Computed values

PBE+D3(BJ) gives hexagonal W3PtS8 [P-6m2] a N(E) within ~0.4 eV of EF of 0.248 states/eV per atom. HSE06@PBE gives a 2D slab of InSe a calculated minimum vertical band gap of 2.474 eV. DFT-LDA gives trigonal InAl2AsSb2 [P3m1] a frequency of the lowest Γ-point optical mode (negative values denote imaginary frequencies) of 36.38 cm-1. GFN1-xTB (tight binding) gives zinc-blende SiGe a G_VRH of 39.30 GPa, a modulus of elasticity (Hill average) of 100.6 GPa, an energy per atom referenced to the P3m1 structure of -6.10 meV/atom, a Poisson's ratio νH in the Hill approximation of 0.281 and a Vickers hardness (empirical model) of 5.934 GPa. SevenNet-0 (machine-learned potential) gives a sheet of GeS (-1.5% uniaxial strain along a shortest lattice vector) (remark: without LO-TO splitting) a highest Γ-point phonon frequency of 225 cm-1. DFT (PBEsol) predicts that tetragonal HfZr3O8 [P-4m2] (+1.6% biaxial strain in the (110) plane) has a strain perpendicular to the (110) plane of -0.663 %. DFT-LDA predicts that tetragonal Al2SbAs [P-4m2] has a B0 of 64 GPa. DFT (PBEsol) predicts that monoclinic MgZnSe2 [Cm] has a calculated minimum vertical band gap of 1.759 eV. MACE-MPA-0 (machine-learned potential) predicts that tetragonal HfZr2TiO8 [P-4m2] (at 8 GPa) has a cell volume per atom of 10.8 Å³ per atom. PET-OMAD-S (machine-learned potential) gives α-Hf (+1.5% biaxial strain in the (10-10) plane) a frequency of the lowest Γ-point optical mode (negative values denote imaginary frequencies) of 72.88 cm-1. r2SCAN+rVV10 gives Li3Fe3TeO8 [R-3m] (+0.8% uniaxial strain along [0001]) (remark: doubtful) a N(E) within ~0.4 eV of EF of 0.235 states/eV per atom and a spin polarization near the Fermi level of -99.98 %. rev-vdW-DF2 gives hexagonal Sn2CGe [P-6m2] (remark: doubtful) an average vF of 4.888 10⁵ m/s.